{"formula": "type-I clathrate Ba4Si23", "xc": "r²SCAN, at 300 K with vibrations", "vibrationally corrected r²SCAN volume at 300 K [Å³/atom]": 20.88}